DFT results

Calculations on the orthorhombic ThIrZn(210) surface [Pnma] with RPBE (remark: on (210), nearest to Ir and Th) yield a RPBE energy of CH$_{4}$ fragments coadsorbed on neighboring sites of 0.77 eV.

Calculations on trigonal Er$_{3}$Pt$_{2}$ [P$\bar{3}$m1] (compare: mixture) with DFT-LDA (remark: 4f levels left out) yield a volume V calculated within the local density approximation (LDA) of 22.34 Å³ per atom and an E$_{f}$ (LDA) of -1.085 eV per atom.

With VASP (PBE, initial state), we obtain for the H$_{2}$N-Si-NH-Si-F dimer configuration a 2p core-level shift (CLS) of the right-hand silicon atom of 0.95 eV.

Calculations on AgTaO3 [R-3c] with HSE06 hybrid DFT yield a calculated E$_{g}$ (direct) of 3.51 eV.

With r2SCAN+rVV10, we obtain for the cubic K$_{2}$CaRuH$_{6}$(100) surface [Fm$\bar{3}$m] a γ$_{surf}$ of 0.8 J m-2.

With r2SCAN meta-GGA, we obtain for Be1 Dy1 Ni2 Si1 [I4mm] a theoretical density of 7.55 g/cc, an energy above the convex hull of competing phases of 89 meV per atom and a DOS at E$_{F}$ of 0.57 per eV per atom.

With our DFT code (LDA), we obtain for F/Si(111) at +2% strain (remark: counted from the hydrogen-terminated face) a Δ(surface stress) of -0.338 N/m.

With r2SCAN+rVV10, we obtain for Hf2Au [I4/mmm] a heat of formation of -0.5 eV per atom.

Calculations on the (110) surface of K2NiF4-type Ca2SiO4 [I4/mmm] with r2SCAN meta-GGA yield a γ$_{surf}$ of 1.2 J m-2.

Calculations on ThCr2Si2-type SmIr$_{2}$Si$_{2}$ with DFT (PBEsol) yield a heat of formation of -1.1 eV per atom.

With r2SCAN meta-GGA, we obtain for cubic Gd$_{4}$Ru$_{3}$Pd [Im$\bar{3}$m] a theoretical density of 10.59 g/cc, an energy above the convex hull of competing phases of 34 meV per atom, a cohesive energy (E$_{coh}$) of 5.27 eV per atom and a DOS at E$_{F}$ of 0.49 per eV per atom.

With r2SCAN meta-GGA, we obtain for orthorhombic Sm$_{3}$Y$_{2}$Pd$_{2}$Sb [Pna2$_{1}$] a volume of 27 Å³ per atom.

With r2SCAN meta-GGA, we obtain for triclinic NaBaScGe$_{2}$O$_{7}$ [P$\bar{1}$] a net magnetic moment μ of 0.0 μB/atom.

With HSE06 hybrid DFT, we obtain for Cl7 Hg2 Pt1 [P-1] a calculated E$_{g}$ (direct) of 1.67 eV.

Calculations on NbN on nitride planes Al·Al·Al·Al·Al·Al·Al·Al·Al·In on GaN at −1% strain, In in channel plane 5 with our DFT code (LDA) (remark: planes in order from the GaN) yield a carrier density per unit area of 16.6 10¹²/cm², a mean height of the potential barrier of 2.17 eV, a min. buckling of a nitride atomic layer of 0.56 angstrom, a 2DEG depth of 9.77 angstrom and a sub-band splitting of 0.921 eV.

Calculations on the tetragonal Y$_{2}$Rh(100) surface [I4/mcm] with DFT (PBE) yield a γ$_{surf}$ of 0.9 J m-2.

With DFT (PBE), we obtain for the cubic CaAc$_{3}$(110) surface [Pm$\bar{3}$m] a γ$_{surf}$ of 0.7 J m-2.

With r2SCAN meta-GGA, we obtain for PrNi2Sb2 [P4/nmm] a volume of 20 Å³ per atom.

Calculations on the (001) surface of Ba2PdAg [P21/m] with r2SCAN meta-GGA yield a γ$_{surf}$ of 0.3 J m-2.

Calculations on phosphorus replacing sulfur in orthorhombic Li$_{3}$CuSiS$_{4}$ [Pnma] with the study of a defect (r2SCAN, against HSE06's band edges) yield an energy of formation of the defect with the Fermi energy at the gap centre, in the growth limit that favours it of 1.27 eV.

Calculations on tetragonal Rb$_{2}$NiF$_{4}$ [I4/mmm] with r2SCAN meta-GGA yield a volume of 16 Å³ per atom.

Calculations on monoclinic SrNb$_{2}$O$_{3}$(PO$_{4}$)$_{2}$ [C2] (no spin) with r2SCAN meta-GGA yield a volume of 13 Å³ per atom.

Calculations on a silicon (111) surface strained by −1.5% with hydrogen on two thirds of its sites and SH on the rest with DFT (PBEsol) yield a surface grafting energy of -0.149 eV per site.

Calculations on GeHMe2(N1CCC1), 110 °C with B3LYP-D3(BJ) yield an energy at the saddle point on the oxide surface of -0.04 eV and a surface reaction energy on oxide of -0.50 eV.

With DFT (PBEsol), we obtain for tetragonal Ta$_{2}$O$_{5}$ [I4$_{1}$/amd] a net magnetic moment μ of 0.0 μB/atom.

With HSE06 hybrid DFT, we obtain for orthorhombic AlSBr [I2$_{1}$2$_{1}$2$_{1}$] a calculated band-gap energy of 4.3 eV.

With r2SCAN meta-GGA, we obtain for LuPt2Si2 [Fmmm] a theoretical density of 12.23 g/cc, an energy above the convex hull of competing phases of 44 meV per atom, a cohesive energy (E$_{coh}$) of 6.03 eV per atom and a DOS at E$_{F}$ of 0.35 per eV per atom.

With r2SCAN+rVV10, we obtain for monoclinic BaAsS$_{3}$ [P2$_{1}$/c] an energy above the convex hull of competing phases of 47 meV per atom.

With r2SCAN meta-GGA, we obtain for orthorhombic ZnBeS$_{2}$ [Pna2$_{1}$] a net magnetic moment μ of 0.0 μB/atom.

With the study of a defect (r2SCAN, against HSE06's band edges, with one trapped carrier's self-interaction removed), we obtain for As on Se's site in RbLaSe2 [R-3m] an energy of formation of the defect with the Fermi energy at the gap centre, in the growth limit that favours it of 0.99 eV, a peak emission energy E$_{em}$ of 1.10 eV and a classical capture barrier of 0.65 eV.

Calculations on the cubic Pt$_{3}$Ga$_{7}$(110) surface [Im$\bar{3}$m] with r2SCAN meta-GGA yield a γ$_{surf}$ of 1.1 J m-2.

Calculations on tetragonal AgBiCr$_{2}$O$_{8}$ [I$\bar{4}$] with r2SCAN+rVV10 yield a theoretical density of 6.20 g/cc, an energy above the convex hull of competing phases of -40 meV per atom and a cohesive energy (E$_{coh}$) of 4.58 eV per atom.